formula; space group; case; functional; result
SbBN2; #59; at p = 1.5 GPa; rev-vdW-DF2; "length of lattice vector a 2.710 angstrom; b 4.723 angstrom; c-axis length 7.143 angstrom; density ρ 5.833 g cm⁻³; average nearest-neighbor distance 1.637 angstrom; shortest B–neighbor distance in the first coordination shell 1.470 angstrom"
MoCr2Si6; #21; -2.4% equibiaxial strain in (001), other strain components zero; PBE; "average nearest-neighbor distance 2.463 angstrom; shortest Si–neighbor distance in the first coordination shell 2.436 angstrom; longest center-to-vertex distance in the Si coordination polyhedron 2.582 angstrom"